Simulation summary

PBEsol predicts that VRu2Si [Fm-3m] (remark: not the ground state; doubtful: two programs disagree under PBEsol) has an extinction coefficient at 193 nm of 2.426.